Simulation summary

formula & symmetry & system & theory & result \\
\hline
BaCoO$_{6}$Te & C2/c & - & r2SCAN+U & V/N 14.4 Å³/atom \\
NiRhSe$_{2}$ & P$\bar{3}$m1 & - & r2SCAN meta-GGA & B$_{0}$ 118 GPa \\
Co$_{9}$In$_{2}$Lu$_{3}$ & Cmmm & double counting: fixed, kelvin: 600 & PBEsol+DMFT at 600 K with a fixed double counting & relative DMFT spectral weight of the magnetic ions at the poorer gap edge (taken as 0 for no gap or a gap set by a wide band) 0.0 %; mean long-time local moment on cobalt in dynamical mean-field theory 0.7 Bohr magnetons \\
Ga$_{5}$Mn$_{2}$ & P4/mbm & - & DFT (PBE) & enthalpy of formation -0.11 eV per atom \\
MgPt$_{2}$Y$_{2}$ & P4/mbm & - & DFT (PBE) & theoretical density 8.80 g/cm³; ΔE vs. competing phases 33 meV atom⁻¹; cohesive energy 5.23 eV per atom; total density of states (TDOS) at E$_{F}$ 0.67 per eV per atom \\
Tl2MnSe4 & I-42d & - & a learned potential, which relaxed it where DFT didn't & equilibrium volume predicted by a machine-learned interatomic potential 28.47 Å³/atom; formation energy of the structure optimised solely with a machine-learnt potential -0.324 eV per atom; energy above the convex hull after relaxation with a machine-learned potential alone 155 meV atom⁻¹ \\
S$_{3}$SnTi & P$\bar{3}$1m & - & r2SCAN+rVV10 & V/N 28.5 Å³/atom \\
Cl$_{2}$Cu$_{5}$Fe$_{3}$Se$_{6}$ & I$\bar{4}$3m & - & r2SCAN meta-GGA & theoretical density 5.16 g/cm³; cohesive energy 3.63 eV per atom \\